DFT results

compound; symmetry; system; method; remark; result
gaseous Sb(SiMe3)3; -; name: tris(trimethylsilyl)antimony; binary-encounter-Bethe (BEB) theory on Hartree-Fock orbitals with an ωB97M-V threshold; not checked against measurements; "total electron-impact ionization cross section at 50 eV 39.6 Å²; total electron-impact ionization cross section at 70 eV 40.9 Å²; total electron-impact ionization cross section at 100 eV 38.8 Å²; total electron-impact ionization cross section at 200 eV 29.7 Å²; total electron-impact ionization cross section at 500 eV 16.9 Å²; total electron-impact ionization cross section at 1000 eV 10.1 Å²"
the reaction AlH3Cl* + RuCl3* → RuHCl3* + AlH2Cl* on Ru(0001); -; -; rev-vdW-DF2; this method puts whole depositions too far uphill; reaction energy at infinite separation of the adsorbed species -0.19 eV
pair of neutral He and Zr atoms in vacuum; -; unrestricted formalism, lowest electronic state obtained; scalar-relativistic r2SCAN; -; "mean-square total spin ⟨S²⟩ at a distance of 0.7 Å 2.02; mean-square total spin ⟨S²⟩ at a distance of 0.8 Å 2.02; mean-square total spin ⟨S²⟩ at a distance of 0.9 Å 2.02; mean-square total spin ⟨S²⟩ at a distance of 1 Å 2.01; mean-square total spin ⟨S²⟩ at a distance of 1.1 Å 6.00; mean-square total spin ⟨S²⟩ at a distance of 1.2 Å 6.00"
lone palladium atom on a free-standing one-layer 1T-HfS2 membrane with two S vacancies, one in each face and as near each other as possible; -; as adsorbed; r2SCAN+rVV10; this method missed its lab check; normal distance to the central plane of the 2D layer 1.55 angstrom
bare copper(111); -; reaction Ta(NMe2)5 → Ta(NMe2)4* + NMe2* (Ta(NMe2)5 = pentakis(dimethylamido)tantalum), cell footprint 0.88 nm², gas pressure set to 10 Pa; transition-state theory on optB88-vdW//r2SCAN+rVV10; "r2SCAN+rVV10 missed its lab check on sticking probabilities; crowded by its periodic images; with estimated vibrations"; log10 of the forward rate constant from the adsorbed state (s⁻¹) at 250 °C -0.6
amorphous Al2O3 surface with an OH density of 7.2 nm⁻²; -; reaction O-H* + Hf(NO3)4 → O-Hf(NO3)3* + HNO3, simulation cell cross-section 1.11 nm²; r2SCAN+rVV10; "this method missed its lab check on barriers; one patch of a glass that a learned potential made; other bonds change too; the slab has a lower form"; energy of the transition state with respect to the separated reactants -1.28 eV
amorphous phase of In-Ga-Zn-O with 1:2:1 cation stoichiometry; -; "Zn atom (bonded to 3 O; to 5 O without the defect; 2.46 Å from the defect) at an O vacancy (charge 0; the missing O was bonded to 1 In, 2 Ga and 1 Zn; nearest metals In at 1.4 Å, Ga at 1.8 Å, Zn at 2.5 Å, Ga at 2.5 Å and Ga at 3.5 Å)"; HSE06 on r2SCAN geometries; "such values missed their lab check; a learned potential made the glass"; ⁶⁷Zn quadrupole coupling constant (C_Q) 45.3 MHz
the reaction Ti(N(CH3)2)4(g) + 2 SiH4(g) → TiSi2(s) + 4 CH3NCH2(g) + 6 H2(g); -; -; ωB97M(2) with measured sublimation enthalpies and rev-vdW-DF2's formation energy of the solid; the same calculation in ωB97M-V missed its lab check; heat of reaction at 298 K (ΔH) 3.72 eV
gaseous PH2(OtBu); -; name: (tert-butoxy)phosphine; ωB97M-V//ωB97X-D3(BJ); -; "P 3p weight in the hole orbital created by vertical ionization 56 %; P 3s weight in the hole orbital created by vertical ionization 14 %; H 1s weight in the hole orbital created by vertical ionization 12 %; O 2p weight in the hole orbital created by vertical ionization 10 %; C 2p weight in the hole orbital created by vertical ionization 5 %; root-mean-square radius of the orbital emptied on vertical ionisation 1.6 angstrom"
pair of neutral He and Sb atoms in vacuum; -; lowest state found, repulsive part of V(R), classical collision of moving He with stationary Sb, lab-frame projectile energy; scalar-relativistic r2SCAN; not checked against measurements; "nuclear stopping cross section per target atom at a projectile energy of 103 eV 11.6 eV Å²; nuclear stopping cross section per target atom at a projectile energy of 310 eV 17.2 eV Å²; nuclear stopping cross section per target atom at a projectile energy of 1033 eV 23.1 eV Å²; nuclear stopping cross section per target atom at a projectile energy of 3099 eV 25.8 eV Å²"
gas-phase reaction TeMe2 + H2O → TeMe(OH) + CH4; -; -; PBE0-D3(BJ); not checked against measurements; "reaction enthalpy ΔHr at T = 298 K 18.1 kJ/mol; entropy change of the reaction at 298 K and 1 bar -1 J/(mol K)"
hydrogen-terminated Si(001)-2×1 surface with SB steps in the non-rebonded configuration; -; "reaction GeH4(g) + H* → GeH3* + H2(g) (exchange with a surface group; the molecule's Ge atom gives one of its own H atoms to the leaving group, and takes the surface's) at a surface Si atom at a step's edge, periodic surface cell, 4.73 nm²"; rev-vdW-DF2//r2SCAN+rVV10; "not checked against measurements; the saddle covers only part of the step"; "barrier height referenced to the adsorbed state 1.93 eV; ETS − E(separated reactants) 1.73 eV; barrier for the back reaction of the adsorbed products 1.93 eV; overall reaction barrier, maximum energy rise from any state to a subsequent state, including product desorption 1.93 eV"
Al silicate Al-O scission by H2O2(aq) (cluster model Al(OH)2(H2O)-OSi(OH)3, no O-O scission); -; 3 addl. explicit H2O, 1 M etchant, alt. path (not lowest found), ligand association at the metal first; PBE0-D3(BJ)/SMD//B3LYP-D4; "this method missed its lab check; the metal has fewer neighbors than in many solids, so may react far more easily than its film; the metal may hold too few waters; ωB97M-V's barriers on metals are below measured ones; forms with a further bridge, which can be much lower, were left out"; maximum Gibbs energy rise from the reactants or any minimum to a later transition state at 25 °C 63.1 kJ/mol
baddeleyite-type hafnium dioxide; -; fluorine–hydrogen complex (F_O–H_i), charge +1, spin 1/2, on the O site with 3 Hf at a mean 2.08 Å, about C1 symmetry, nucleus: O with 4 Hf at 2.12 to 2.29 Å, 2.13 Å from the atom with the most spin; PBEsol on HSE06 geometries; this charge is never the stable one; "¹⁷O isotropic hyperfine coupling constant -0.43 MHz; ¹⁷O dipolar hyperfine coupling T (A∥ = a_iso + 2T) -5.99 MHz; net unpaired spin inside the atomic Voronoi polyhedron 0.075 electrons"
rutile TiO2 with 2 Ti replaced by Y and 1 oxygen vacancy in a supercell of 12 formula units; -; most favorable arrangement found, cell and ions relaxed, space group Pm, axes referred to ideal rutile, a ≤ b; DFT-PBEsol; "not checked against measurements; the rutile cell can't hold a distortion that may lower it; its symmetry isn't settled"; "unit-cell dimension a 4.704 angstrom; unit-cell dimension b 4.704 angstrom; c-axis lattice constant 3.070 angstrom; V/Z 33.87 Å³; max(abs(α − 90°), abs(β − 90°), abs(γ − 90°)) 4.7 degrees"
wurtzite ZnO; P63mc; Mg on Zn's site next to a vacancy of Zn, charge -1, spin 1/2, about Cs symmetry, nucleus: Zn with 4 O at 1.96 to 1.99 Å, 3.56 Å from the atom with the most spin, mean of 2 alike; PBEsol on HSE06 geometries; the isotropic part lacks core polarization; "isotropic hyperfine coupling constant of ⁶⁷Zn -1.88 MHz; ⁶⁷Zn anisotropic hyperfine constant b (A∥ = a + 2b) -0.02 MHz"
TiN(111) capped with a complete NH layer in place of the next N layer; -; reaction N-H* + SiMe3(NMe2) → N-SiMe3* + HNMe2 (SiMe3(NMe2) = (dimethylamino)trimethylsilane), cell footprint 0.93 nm², gas pressure set to 10 Pa; transition-state theory on r2SCAN+rVV10; not checked against measurements; "−kB d ln k_des/d(1/T) of the gaseous product at 250 °C 0.36 eV; lg(A/s⁻¹), desorption of the gaseous product, T = 250 °C 15.9; log10 k_des (k_des in s⁻¹) for the gaseous product at 250 °C 12.4"
gas-phase reaction Ir(allyl)(cod) + NH3 → Ir(NH2)(cod) + propene; -; cod: 1,5-cyclooctadiene; PBE0-D3(BJ); "not checked against measurements; a species has a lower, rearranged form"; "reaction enthalpy ΔHr at T = 298 K 110.2 kJ/mol; entropy change of the reaction at 298 K and 1 bar 45 J/(mol K)"
amorphous In-Ga-Zn oxide (In:Ga:Zn = 3:1:1); -; "O atom (bonded to 1 In, 1 Ga and 1 Zn; 3.15 Å from the defect) at an O vacancy holding one H (charge +1; as H on metal; the missing O was bonded to 2 In and 2 Zn; nearest metals Zn at 2.0 Å, In at 2.1 Å, In at 2.4 Å, Zn at 2.6 Å and Zn at 3.1 Å)"; HSE06 on r2SCAN geometries; "such values missed their lab check; a learned potential made the glass"; C_Q(¹⁷O) 4.60 MHz
InGaZnO4; P2/m; Tc on Ga's site, Ga and Zn ordered in rows, charge +3, spin 1/2, about Cs symmetry, nucleus: Zn with 4 O at 1.91 to 2.07 Å, 3.34 Å from the atom with the most spin, mean of 2 alike; DD-PBE0 on HSE06 geometries; -; "quadrupole coupling constant of ⁶⁷Zn 15.3 MHz; net unpaired spin inside the atomic Voronoi polyhedron 0.001 electrons"
HF-facilitated splitting of the Si–N linkage of Si(NHSiH3)2(OH)-NHSiH3 (a molecular model of silicon nitride) by water in aqueous media; -; 3 additional explicit H₂O, etchant at 1 mol L⁻¹, associative reaction path; ωB97M-V/C-PCM//B3LYP-D4; "this method missed its lab check; ωB97M-V's Si-N barriers are far below those from measured etch rates"; "maximum Gibbs energy rise from the reactants or any minimum to a later transition state at 25 °C 66.3 kJ/mol; log10 of the Eyring rate constant per bond (s⁻¹) at 25 °C and 1 M etchant 1.2"
reaction Me-amd* → CH3NC(CH2)NCH3* + H* on Si-terminated IrSi(011) (axes b < a < c); -; Me-amd: N,N'-dimethylacetamidinate; RPBE//rev-vdW-DF2; -; activation energy from the adsorbed reactant 1.56 eV
MoSi2 (moly disilicide); I4/mmm; freestanding 0.78-nm-thick (001)-oriented thin film, 6 atomic planes, both surfaces ending in Si 1.29 Å above the adjacent Mo plane as cut; PBEsol + non-self-consistent spin-orbit coupling on rescaled r2SCAN geometries; -; N(EF) 0.404 states/(eV atom)
rutile TiO2; -; (100) film at -0.5% biaxial strain, space group Pnnm, the ideal rutile cell's axes; DFT-PBEsol; "not checked against measurements; its symmetry isn't settled"; "unit-cell dimension a 4.620 angstrom; unit-cell dimension b 4.570 angstrom; c-axis lattice constant 2.924 angstrom; V/Z 30.87 Å³"
solid Ta(NtBu)(NMe2)3; -; hypothetical molecular crystal built by substitution in the Nb analogue's structure, R-3, 2 f.u. in the primitive cell, crystallographic disorder replaced by an ordered arrangement; rev-vdW-DF2; -; "average tantalum–nitrogen bond length 1.956 angstrom; smallest intermolecular C–H separation 2.96 angstrom; shortest intermolecular H···H distance 2.41 angstrom; smallest intermolecular N–H separation 2.91 angstrom"
brookite TiO2 with 2 Y for Ti and 1 O vacancy in 8 formula units; -; lowest arrangement found, stress-free; r2SCAN+rVV10; "this method missed its lab check; the brookite cell is partly reconstructed; these methods wrongly put other TiO2 phases below rutile; the brookite cell's phonons weren't tested"; relative energy (rutile = 0) -159.7 meV per formula unit
α-quartz SiO2; P3221; N on O's site, net spin 1 μB at charge 0 and 0 μB at charge -1; DD-r2SCAN; such values missed their lab check; "full width at half maximum of the emission band at 0 K for electron capture at charge 0 0.75 eV; PL FWHM (0 K, hole capture, initial charge -1) 0.75 eV"
gas-phase dissociative ionization e⁻ + GaMeF → GaF + CH3⁺ + 2 e⁻; -; -; PBE0-D3(BJ)//ωB97X-D3(BJ); not checked against measurements; thermochemical threshold Eth(0 K) 10.77 eV
reaction between surface-bound Ta(NH2)I4 and one hydrogen adatom to give Ta(NH2)I3 and HI, both adsorbed, on the N-terminated (10-11) face of epsilon-phase TaN; -; -; harmonic transition-state theory on RPBE//rev-vdW-DF2; "close to its periodic image, so may depend on the cell's size; the barrier may be far too high, as the path may not begin at the reactant's lowest pose; no saddle, and the path may rise further"; "log10 of the forward rate coefficient in s⁻¹ per surface site at 200 °C, for unit coverages of the reactants -21.2; log10 of the forward rate coefficient in s⁻¹ per surface site at 300 °C, for unit coverages of the reactants -15.2; log10 of the forward rate coefficient in s⁻¹ per surface site at 400 °C, for unit coverages of the reactants -11.0; log10 of the reverse reaction rate per site in s⁻¹ at unit coverages and 300 °C -4.8"
the gas-phase ligand exchange Rh(CH2CHCH2)3 + SiH3N(CH3)2 → Rh(CH2CHCH2)2(N(CH3)2) + SiH3CH2CHCH2; -; -; PBE0-D3(BJ)//ωB97X-D3(BJ); not checked against measurements; H(TS) − ΣH(isolated starting reactants) at 298 K for step 1 of 2 on the singlet path 117.5 kJ/mol
amorphous In-Zn mixed oxide with a molar In-to-Zn ratio of 2:1; -; "O atom (bonded to 4 In; 3.26 Å from the defect) at an O vacancy holding two H (charge +2; as one H on metal and a hydroxyl; the missing O was bonded to 4 In; nearest metals In at 2.1 Å, In at 2.2 Å, In at 2.7 Å, In at 3.1 Å and In at 3.5 Å)"; HSE06 on r2SCAN geometries; "such values missed their lab check; a learned potential made the glass"; C_Q(¹⁷O) 1.70 MHz
formation of Al(CH3CH(CH2)CH3)Cl* and CH3CH(CH2)CH3* from Al(CH3CH(CH2)CH3)2Cl* on the Al3Ti(110) slab terminated by Al atoms; -; -; rev-vdW-DF2; "this method missed its lab check; the saddle has no imaginary mode on a rigid slab"; "activation energy from the adsorbed reactant 0.15 eV; transition-state energy referenced to the vapor-phase reactant -1.32 eV"